wurtzite aluminum arsenide, substitutional Be impurity at the Al site, 1 in every 18 substituted by PBE (remark: doubtful) => energy of substitution 1.3 eV
trigonal Ag1 Mg1 Y1 (#157), substitutional Sr impurity at the Y site, 1 in every 9 substituted by SevenNet-0 (machine-learned potential) => energy of substitution 0.4 eV